Calculated properties

CsLiS [P6̄m2]
functional: PBEsol
remark: without LO-TO splitting
highest Γ-point phonon frequency: 359 cm⁻¹

Ti₂TaS₅Se [P3m1], at 3 GPa
functional: rVV10
remark: without LO-TO splitting
highest Γ-point phonon frequency: 389 cm⁻¹

RhCu5 [Cmmm]
functional: PET-MAD-S 1.6 (machine-learned potential)
remark: without LO-TO splitting
highest Γ-point phonon frequency: 248 cm⁻¹

Ba₃SrNb₂O₉ [P3̄m1], ε_[112̄0] = +3%, uniaxial
functional: r2SCAN
remark: without LO-TO splitting
highest Γ-point phonon frequency: 825 cm⁻¹